[optB86b-vdW] bilayer of SnSSe (S-Sn-Se from the bottom) on SnSSe (Se-Sn-S from the bottom) in AcB AcB stacking, stacking listed bottom to top, anions in uppercase (remark: not checked against measurements; sensitive to the choice of valence shells): E − E(AcB CbA) = -25.62 meV per unit cell, vertical distance between the nearest atomic planes of adjacent layers = 2.823 Å
[optB86b-vdW] a bilayer of HfSSe (S-Hf-Se from the bottom) on HfSSe (Se-Hf-S from the bottom) in AcB AcB stacking, sites lettered from the bottom, anions in capitals (remark: not checked against measurements; sensitive to the choice of valence shells): E − E(AcB CbA) = -24.81 meV per unit cell, vertical distance between the nearest atomic planes of adjacent layers = 2.961 Å